First-principles data

Compound & Symmetry & System & Functional & Remark & Result \\
\hline
AuIn & P4/mmm & (110) surface, 13.0 Å film & revPBE+D3(BJ) & doubtful & density of electronic states g(E) within roughly 0.2 eV on either side of the Fermi level 0.300 states/eV per atom \\
FeCoAs$_2$(100) surface & No. 31 & 6.8 Å thick layer & GGA-PBEsol & doubtful & density of electronic states g(E) within roughly 0.2 eV on either side of the Fermi level 1.192 states/eV per atom \\
Li & Fm-3m & - & r²SCAN & - & density of electronic states g(E) within roughly 0.2 eV on either side of the Fermi level 0.452 states/eV per atom; ⟨v$_F$⟩ 8.750 10⁵ m/s \\
CoNiGeSi(110) surface & No. 99 & 8.9 Å thick layer & GGA-PBE & - & density of electronic states g(E) within roughly 0.2 eV on either side of the Fermi level 0.592 states/eV per atom \\
MoGeSi(110) surface & No. 107 & 4.6 Å thick layer & PBE+D2 & - & density of electronic states g(E) within roughly 0.2 eV on either side of the Fermi level 0.730 states/eV per atom \\
Ni$_3$Al$_4$ & No. 12 & - & AM05 & - & density of electronic states g(E) within roughly 0.2 eV on either side of the Fermi level 0.497 states/eV per atom \\
NaCl-type InP(001) surface & - & 10.9 Å thick layer & GGA-PBEsol & - & density of electronic states g(E) within roughly 0.2 eV on either side of the Fermi level 0.467 states/eV per atom \\
NiAl(11$\bar{2}$0) surface & No. 166 & 8.1 Å thick layer & GGA-PBEsol & - & density of electronic states g(E) within roughly 0.2 eV on either side of the Fermi level 0.601 states/eV per atom \\
YCI & C2/m & sheet, 1 layer & GGA-PBEsol & - & density of electronic states g(E) within roughly 0.2 eV on either side of the Fermi level 0.276 states/eV per atom \\
RhPtPb$_4$(110) surface & No. 67 & 7.6 Å thick layer & GGA-PBE & - & density of electronic states g(E) within roughly 0.2 eV on either side of the Fermi level 0.752 states/eV per atom \\
NiSi(110) surface & No. 59 & 8.9 Å thick layer & rSCAN & - & density of electronic states g(E) within roughly 0.2 eV on either side of the Fermi level 0.244 states/eV per atom \\
fcc Ca & Fm-3m & (110) surface, 9.6 Å film & WC & - & density of electronic states g(E) within roughly 0.2 eV on either side of the Fermi level 1.374 states/eV per atom \\
AlIr & R-3m & (11-20) surface, 7.0 Å film & GGA-PBE & doubtful & density of electronic states g(E) within roughly 0.2 eV on either side of the Fermi level 0.661 states/eV per atom \\
Hf3CN2 & C2/m & (100) surface, 4.9 Å film & r²SCAN & - & density of electronic states g(E) within roughly 0.2 eV on either side of the Fermi level 0.586 states/eV per atom \\
ZrC & - & slab model of the (001) surface, ~9 Å thick, outermost Zr replaced by Hf & GGA-PBEsol & - & density of electronic states g(E) within roughly 0.2 eV on either side of the Fermi level 0.160 states/eV per atom \\
ScTaGe$_4$(110) surface & No. 22 & 4.5 Å thick layer & GGA-PBE & - & density of electronic states g(E) within roughly 0.2 eV on either side of the Fermi level 0.475 states/eV per atom \\
Ta$_2$NbSi$_6$(001) surface & No. 21 & 13.2 Å thick layer & r²SCAN & - & density of electronic states g(E) within roughly 0.2 eV on either side of the Fermi level 0.627 states/eV per atom \\
Ru$_4$Co$_3$(11$\bar{2}$0) surface & No. 166 & 6.5 Å thick layer & r²SCAN & - & density of electronic states g(E) within roughly 0.2 eV on either side of the Fermi level 1.190 states/eV per atom; spin polarisation in the vicinity of the Fermi level -15.12 %; highest spin moment of any atom 1.959 μB \\
B20 MnSi(001) surface & No. 198 & 6.7 Å thick layer & LDA & - & density of electronic states g(E) within roughly 0.2 eV on either side of the Fermi level 0.745 states/eV per atom; spin polarisation in the vicinity of the Fermi level -25.12 %; highest spin moment of any atom 2.503 μB \\
In$_2$AlP$_2$Sb & No. 164 & - & r²SCAN & - & density of electronic states g(E) within roughly 0.2 eV on either side of the Fermi level 0.351 states/eV per atom \\
Re3Co & - & (10-10) film, about 9 Å thick & r²SCAN & - & density of electronic states g(E) within roughly 0.2 eV on either side of the Fermi level 0.837 states/eV per atom \\
Ta$_2$Mo$_3$(010) surface & No. 69 & 6.9 Å thick layer & GGA-PBE & - & density of electronic states g(E) within roughly 0.2 eV on either side of the Fermi level 1.024 states/eV per atom \\
Sc$_3$Al(111) surface & No. 221 & 10.1 Å thick layer & GGA-PBEsol & - & density of electronic states g(E) within roughly 0.2 eV on either side of the Fermi level 1.541 states/eV per atom \\
marcasite LiO$_2$(001) surface & No. 58 & 3.9 Å thick layer & GGA-PBE & - & density of electronic states g(E) within roughly 0.2 eV on either side of the Fermi level 0.591 states/eV per atom \\
FeOCl & No. 59 & freestanding sheet, 2-layer & optB88-vdW & not the ground state & density of electronic states g(E) within roughly 0.2 eV on either side of the Fermi level 0.940 states/eV per atom; spin polarisation in the vicinity of the Fermi level -38.82 %; highest spin moment of any atom 3.600 μB \\
TiAs & P63/mmc & (11-20) surface, 3.6 Å film & r2SCAN+rVV10 & - & density of electronic states g(E) within roughly 0.2 eV on either side of the Fermi level 0.656 states/eV per atom \\
TiSiGe & P2/c & (001) surface, 6.0 Å film & r²SCAN & - & density of electronic states g(E) within roughly 0.2 eV on either side of the Fermi level 0.604 states/eV per atom \\
YNi$_2$B$_2$C & No. 139 & - & GGA-PBE & - & density of electronic states g(E) within roughly 0.2 eV on either side of the Fermi level 0.474 states/eV per atom \\
SrSnP(100) surface & No. 129 & 8.6 Å thick layer & GGA-PBEsol & - & density of electronic states g(E) within roughly 0.2 eV on either side of the Fermi level 0.335 states/eV per atom \\
C54 TiSi$_2$(001) surface & No. 70 & 10.6 Å thick layer & GGA-PBEsol & - & density of electronic states g(E) within roughly 0.2 eV on either side of the Fermi level 0.560 states/eV per atom \\
SiO2 & - & (100) film, about 8 Å thick, with Se for the outermost O & GGA-PBEsol & - & density of electronic states g(E) within roughly 0.2 eV on either side of the Fermi level 0.083 states/eV per atom \\
ZrGe(010) surface & No. 62 & 7.9 Å thick layer & LDA & - & density of electronic states g(E) within roughly 0.2 eV on either side of the Fermi level 0.487 states/eV per atom \\